First-principles data

formula & space group & system & theory & remark & result \\
\hline
InGaZnO₄ (indium gallium zinc oxide) & P2/m & hydrogen-oxygen pair (Hᵢ–Oᵢ), cation-ordered supercell, global-minimum configuration found per charge state & HSE06 hybrid DFT & the pair may not be bound; the supercell may bias an open shell's anisotropy; it may have changed its form; not checked against measurements & transition level above the valence band top at +2% biaxial strain in the (001) plane (+2/+1) 0.246 eV \\
gas-phase ion-pair formation e⁻ + TaF5(NHMe2) → TaF4(NHMe2)⁺ + F⁻ + e⁻ & - & - & B2GP-PLYP-D3(BJ)//ωB97X-D3(BJ) & not checked against measurements & thermochemical threshold energy at 0 K 9.16 eV \\
gas-phase protolysis Ir(MeCp)(cod) + HCl → Ir(cod)Cl + MeCpH & - & MeCpH: 1-methylcyclopentadiene, cod: 1,5-cyclooctadiene & transition-state theory with Eckart tunneling on PW6B95-D3(BJ)//ωB97X-D3(BJ) & the same calculation in ωB97M-V missed its lab check on rates & log10 of the rate constant in cm³ molecule⁻¹ s⁻¹ (100 °C, high-pressure limit) -26.9; log10 of the rate constant in cm³ molecule⁻¹ s⁻¹ (200 °C, high-pressure limit) -24.1; log10 of the rate constant in cm³ molecule⁻¹ s⁻¹ (300 °C, high-pressure limit) -22.2; log10 of the rate constant in cm³ molecule⁻¹ s⁻¹ (400 °C, high-pressure limit) -20.9 \\
W_2 cluster on the clean GaN(101̄0) surface & - & lowest-energy structure found, unreacted with the surface & rev-vdW-DF2 & the same calculation in r2SCAN+rVV10 missed its lab check; rests on an intact structure that is metastable against reacting with the surface & binding energy per atom against isolated adatoms (positive if bound) 0.62 eV; energy to detach one atom as an isolated adatom 1.25 eV; energy per atom relative to the bulk metal 3.15 eV; binding energy per atom against free atoms (positive if bound) 5.58 eV \\
the reaction RuCl2(CO)3* + Al* → RuCl(CO)3* + AlCl* on Al-terminated RuAl(100) & - & - & harmonic transition-state theory on r2SCAN+rVV10//rev-vdW-DF2 & the same calculation in rev-vdW-DF2 missed its lab check on barriers & log10 of the backward rate constant in s⁻¹ (300 °C, per site at unit coverages) 7.8 \\
single Cl adatom on a freestanding 1T-HfS₂ monolayer & - & - & rev-vdW-DF2 & one charge is never the lowest in HSE06 (negative U); such values missed their lab check & transition level above valence band (+1/0) 0.69 eV; transition level below conduction band (+1/0) 0.53 eV; transition level relative to the vacuum level (+1/0) -5.83 eV; transition level above valence band (0/-1) 0.05 eV; transition level below conduction band (0/-1) 1.17 eV; transition level relative to the vacuum level (0/-1) -6.47 eV \\
Al substituting for Ni at the Σ5 (210)[001] symmetric tilt grain boundary in CsCl-type NiAl & - & 5.45 solute atoms per nm² & r2SCAN meta-GGA & the solute changed the boundary's structure & shortest Al-Ni distance 2.46 Å; shortest Al-Al distance 2.72 Å; Bader charge of the Al solute 0.86 e; expansion normal to the boundary, relative to the clean one 0.49 Å \\
Se substitutional at the S site of freestanding single-layer 1T-ZrS₂ & - & - & rev-vdW-DF2 & - & most stable charge with Fermi level in mid gap 0.00 e \\